First-principles data

At the r2SCAN level, Mo2CrN3 in R32 (remark: doubtful: it includes the strain energy of another functional's geometry) shows a ΔE vs. R-3 order of 72.40 meV/atom.